* a-HfO2 (OH coverage 6.7 nm⁻²) after Ru(dmbd)(CO)3(g) → Ru(dmbd)(CO)2(ads) + CO(g), reaction Ru(dmbd)(CO)2* + H2 → Ru(dmbd)(CO)2(H2) (which leaves the surface), A = 1.19 nm² per cell: ωB97M-V//r2SCAN+rVV10 (remark: not checked against measurements; one patch of a glass that a learned potential made; the precursor's own reaction is doubtful) ΔE‡ (from the adsorbed state) 0.73 eV, transition-state energy referenced to the reactants at infinite separation 0.60 eV, ΔE, separated reactants → adsorbed products 0.01 eV, energy required to desorb the gaseous product 0.86 eV